Simulation summary

* ordered Mg0.5Cd0.5Se0.5S0.5 [Pmm2, #25], -1.5% (001) biaxial strain: r²SCAN calculated smallest valence-to-conduction band gap at the same k-point 1.528 eV